Compound & Space group & System & Functional & Remark & Result \\
\hline
interstitial-mechanism diffusion of O along the Σ3 (112)/[1-10] symmetric tilt grain boundary of RuAl (CsCl type) & - & - & r²SCAN & not checked against measurements & migration activation energy E_a,m parallel to [1-10] 1.39 eV; migration activation energy E_a,m parallel to [11-1] 1.99 eV; lowest activation energy for migration along the boundary minus that in the bulk -0.21 eV; migration barrier in the easiest direction minus the bulk's, plus the segregation energy -0.81 eV \\
rhodium monosilicide & Pnma, no. 62 & vacancy-assisted niobium migration, substitutional on the Rh site, paired with a Rh vacancy, b < a < c setting & RPBE on r2SCAN geometries & not checked against measurements; an upper bound; activation energies built on it missed their lab check & energy barrier for migration parallel to [010] 2.51 eV; upper bound on the 3D migration barrier 2.73 eV; energy of the highest solute–vacancy exchange transition state above the lowest-energy solute–vacancy pair 1.67 eV \\
theta-aluminum(III) oxide & C2/m, no. 12 & migration of the S_O–V_O pair, path: the lowest for long-range travel along one line, charge +2 & HSE06 & not checked against measurements & migration energy barrier 2.25 eV \\
trinickel silicide & Pm-3m, no. 221 & migration of the osmium interstitial & optB86b-vdW on r2SCAN geometries & not checked against measurements; a lower path may be missing & migration barrier within the (010) plane 1.07 eV; 3D migration barrier 1.34 eV; highest saddle-point energy along the Os diffusion path relative to bulk Os 5.59 eV \\
AlCTa2 & P63/mmc, no. 194 & vacancy-assisted germanium migration, substituting for Al, as a complex with a vacant Al site & optB86b-vdW on r2SCAN geometries & not checked against measurements; activation energies built on it missed their lab check & migration barrier within the (001) plane 0.70 eV; energy of the highest solute–vacancy exchange transition state above the lowest-energy solute–vacancy pair 0.45 eV \\
iridium(IV) oxide & P42/mnm, no. 136 & vacancy-assisted calcium migration, substituting for Ir, as a complex with a vacant Ir site & r²SCAN & not checked against measurements; a structure wasn't relaxed in its final electronic state; activation energies built on it missed their lab check & 3D migration barrier 4.83 eV; energy of the highest solute–vacancy exchange transition state above the lowest-energy solute–vacancy pair 1.99 eV \\
WSi2 & I4/mmm & V migration by the vacancy mechanism, on W's site, paired with a vacancy of W & r²SCAN & not checked against measurements; an upper bound; activation energies built on it missed their lab check & migration barrier within the (001) plane 7.02 eV; upper bound on the 3D migration barrier 9.19 eV; energy of the highest solute–vacancy exchange transition state above the lowest-energy solute–vacancy pair 6.13 eV \\